Simulation summary

[harmonic transition-state theory on r2SCAN+rVV10//rev-vdW-DF2] reaction Si3H8* → SiH3SiHSiH3* + H* on Si-terminated IrSi(011) (axes b < a < c) precovered with 2.5 CH2CHCH2 per nm², periodic surface cell of 1.57 square nanometres (remark: the same calculation in rev-vdW-DF2 missed its lab check on clean surfaces' barriers; the layer rearranges into a higher form than its reference, and a lower one may exist): decadic logarithm of the reactive sticking coefficient at 300 °C in the absence of blocking by the layer = -8.0
[harmonic transition-state theory on optB88-vdW//rev-vdW-DF2] bond-breaking step Ir(CH2CHCH2)3* → Ir(CH2CHCH2)2(CH2CHCH)* + hydrogen adatom on iridium (111) with a preadsorbed CH2CHCH2 density of 3.1 nm⁻², periodic surface cell of 1.61 square nanometres (remark: the same calculation in rev-vdW-DF2 missed its lab check on clean surfaces' barriers; the barrier may be far too high, as the path may not begin at the reactant's lowest pose; any barrier to entering the layer is left out; may be too fast, as any rise to the separated fragments isn't counted): decadic logarithm of the reactive sticking coefficient at 300 °C in the absence of blocking by the layer = -2.6
[harmonic transition-state theory on RPBE//rev-vdW-DF2] reaction Ti(N(CH3)2)2Cl2* → Ti(N(CH3)2)Cl2* + N(CH3)2* on Si-terminated C54-TiSi2(111) precovered with 3.7 N(CH3)2 per nm², periodic surface cell of 1.36 square nanometres (remark: the barrier may be too high, as the path starts above the reactants' lowest state; the layer rearranges into a higher form than its reference, and a lower one may exist; may be too fast, as any rise to the separated fragments isn't counted): decadic logarithm of the reactive sticking coefficient at 300 °C in the absence of blocking by the layer = -53.3
[harmonic transition-state theory on optB88-vdW//rev-vdW-DF2] bond-breaking step MoO2I2* → MoO2I* + iodine adatom on molybdenum (110) with a preadsorbed CO density of 10.7 nm⁻², periodic surface cell of 1.12 square nanometres (remark: the same calculation in rev-vdW-DF2 missed its lab check on clean surfaces' barriers; the barrier may be too high, as the path starts above the reactants' lowest state; the saddle has no imaginary mode on a rigid slab; the layer rearranges into a higher form than its reference, and a lower one may exist; may be too fast, as any rise to the separated fragments isn't counted): decadic logarithm of the reactive sticking coefficient at 300 °C in the absence of blocking by the layer = -6.5
[harmonic transition-state theory on optB88-vdW//rev-vdW-DF2] the reaction Cu(hfac)(cod)* → Cu(cyclo[CH2CH2CHCHCH2CHCHCH])(hfac)* + H* on Al-terminated θ-CuAl2(001) precovered with 3.8 CH3 per nm², 1.83 nm² cell, cod: 1,5-cyclooctadiene, hfac: hexafluoroacetylacetonate (remark: the same calculation in rev-vdW-DF2 missed its lab check on clean surfaces' barriers; the surface itself rearranges; the search may have missed a lower arrangement of the layer; may be too fast, as any rise to the separated fragments isn't counted): decadic logarithm of the reactive sticking coefficient at 300 °C in the absence of blocking by the layer = 0.0
[harmonic transition-state theory on r2SCAN+rVV10//rev-vdW-DF2] reaction AlH3(N(CH3)3)* → AlH2(N(CH3)3)* + H* on Al-terminated Al3Ta(110) precovered with 7.2 Cl per nm², periodic surface cell of 1.4 square nanometres (remark: the same calculation in rev-vdW-DF2 missed its lab check on clean surfaces' barriers; the layer has a lower arrangement that the search missed; the surface itself rearranges; may include a further rebuilding of the surface; may be too fast, as any rise to the separated fragments isn't counted): decadic logarithm of the reactive sticking coefficient at 300 °C in the absence of blocking by the layer = 0.0
[harmonic transition-state theory on rev-vdW-DF2] SiH4* → SiH3* + H* step on rhodium(111) carrying 2.5 preadsorbed N,N'-dimethylacetamidinate (Me-amd) ligands per nm², 1.57 nm² cell, Me-amd: N,N'-dimethylacetamidinate (remark: this method missed its lab check on clean surfaces' barriers; the path may rise further; only an estimate, as no saddle converged): decadic logarithm of the reactive sticking coefficient at 300 °C in the absence of blocking by the layer = -1.9
[harmonic transition-state theory on optB88-vdW//rev-vdW-DF2] the reaction Ru(Me-amd)2(CO)2* → Ru(Me-amd)2(CO)* + CO* on Ru(10-15) precovered with 11.8 H per nm², 1.69 nm² cell, Me-amd: N,N'-dimethylacetamidinate (remark: the same calculation in rev-vdW-DF2 missed its lab check on clean surfaces' barriers; any barrier to entering the layer is left out; DFT didn't follow the whole path; may be too fast, as any rise to the separated fragments isn't counted): decadic logarithm of the reactive sticking coefficient at 300 °C in the absence of blocking by the layer = 0.0
[harmonic transition-state theory on optB88-vdW//rev-vdW-DF2] reaction SiH3N(CH3)2* → N(CH3)2* + SiH3* on Si-terminated MnP-type RhSi(011) (axes b < a < c) precovered with 3.8 CH2CHCH2 per nm², periodic surface cell of 1.58 square nanometres (remark: the same calculation in rev-vdW-DF2 missed its lab check on clean surfaces' barriers; the layer has a lower arrangement that the search missed; the layer rearranges into a higher form than its reference, and a lower one may exist; any barrier to entering the layer is left out; only an estimate, as no saddle converged; may be too fast, as any rise to the separated fragments isn't counted): decadic logarithm of the reactive sticking coefficient at 300 °C in the absence of blocking by the layer = -1.6
[harmonic transition-state theory on RPBE//rev-vdW-DF2] reaction SiH2I2* → SiHI2* + H* on Si-terminated PtSi(011) (axes b < a < c) precovered with 6.3 I per nm², periodic surface cell of 1.58 square nanometres: decadic logarithm of the reactive sticking coefficient at 300 °C in the absence of blocking by the layer = -35.6
[harmonic transition-state theory on rev-vdW-DF2] dissociation of adsorbed Al(CH3CH(CH2)CH3)2(EtCp) into Al(CH3CH(CH2)CH3)(EtCp) and CH3CH(CH2)CH3, both adsorbed, on Al-terminated NiAl(100) (remark: this method missed its lab check on barriers; no saddle was found on the path): log10 of the reactive sticking coefficient at 300 °C = 0.0
[harmonic transition-state theory on rev-vdW-DF2] SiH3CH3(ads) → CH3(ads) + SiH3(ads) on TaSi2(10-12) (Si termination, Br precoverage 7.9 nm⁻²), periodic surface cell of 1.53 square nanometres (remark: this method missed its lab check on clean surfaces' barriers; the layer has a lower arrangement that the search missed; the surface itself rearranges; the layer rearranges into a higher form than its reference, and a lower one may exist; may include a further rebuilding of the surface): decadic logarithm of the reactive sticking coefficient at 300 °C in the absence of blocking by the layer = -36.0
[harmonic transition-state theory on rev-vdW-DF2] the reaction Al(C2H5)3* → Al(C2H5)2* + C2H5* on Al/Sc-terminated Al3Sc(111) precovered with 5.2 I per nm², 1.16 nm² cell (remark: this method missed its lab check on clean surfaces' barriers; the saddle has no imaginary mode on a rigid slab; any barrier to entering the layer is left out; may be too fast, as any rise to the separated fragments isn't counted): decadic logarithm of the reactive sticking coefficient at 300 °C in the absence of blocking by the layer = -4.2
[harmonic transition-state theory on r2SCAN+rVV10//rev-vdW-DF2] RuF5* dissociation to RuF4* + F* over Al-precovered, Al-terminated RuAl(100) (14.9 adatoms/nm²), periodic surface cell of 1.07 square nanometres (remark: the same calculation in rev-vdW-DF2 missed its lab check on clean surfaces' barriers; the surface itself rearranges; the layer is metastable; may be too fast, as any rise to the separated fragments isn't counted; further bonds break past the saddle): log10 of the reactive sticking coefficient at 300 °C = 0.0
[harmonic transition-state theory on rev-vdW-DF2] formation of Co(CO)3* and NO* from Co(CO)3(NO)* on the Co/Si-terminated (100) facet of CoSi already carrying 13.7 Si adatoms per nm², periodic surface cell of 1.17 square nanometres (remark: this method missed its lab check on clean surfaces' barriers; the surface itself rearranges; may be too fast, as any rise to the separated fragments isn't counted): log10 of the reactive sticking coefficient at 300 °C = 0.0
[harmonic transition-state theory on r2SCAN+rVV10//rev-vdW-DF2] the reaction WOF4* → WF4* + O* on Si-terminated tetragonal WSi2(112) precovered with 14.5 Si per nm², 1.24 nm² cell (remark: the same calculation in rev-vdW-DF2 missed its lab check on clean surfaces' barriers; the search may have missed a lower arrangement of the layer; only an estimate, as no saddle converged; may be too fast, as any rise to the separated fragments isn't counted): log10 of the reactive sticking coefficient at 300 °C = -0.6
[harmonic transition-state theory on RPBE//rev-vdW-DF2] the reaction Si2Cl6* → SiCl2SiCl3* + Cl* on Si-terminated CoSi2(111) precovered with 1.3 iPr-amd per nm², 1.49 nm² cell, iPr-amd: N,N'-diisopropylacetamidinate (remark: may be too fast, as any rise to the separated fragments isn't counted): decadic logarithm of the reactive sticking coefficient at 300 °C in the absence of blocking by the layer = -24.0
[harmonic transition-state theory on optB88-vdW//rev-vdW-DF2] reaction Si3H8* → SiH3SiH2* + SiH3* on Ru/Si-terminated CsCl-type RuSi(110) precovered with 3.1 PF3 per nm², periodic surface cell of 0.97 square nanometres (remark: the same calculation in rev-vdW-DF2 missed its lab check on clean surfaces' barriers; the saddle has no imaginary mode on a rigid slab; the barrier may be too low, as DFT didn't follow the whole path): decadic logarithm of the reactive sticking coefficient at 300 °C in the absence of blocking by the layer = 0.0